L10 FePd: theory against experiment

Lattice constant a. Calculations give 2.631 Å with DFT-LDA, 2.709 Å with DFT (PBE) and 2.664 Å with DFT (PBEsol). Measurements give 2.73 Å (L1_0, small primitive tetragonal cell).

Lattice constant c. Calculations give 3.77 Å with DFT (PBE), 3.711 Å with DFT (PBEsol) and 3.683 Å with DFT-LDA. In the lab it is 3.73 Å (L1_0, small primitive tetragonal cell).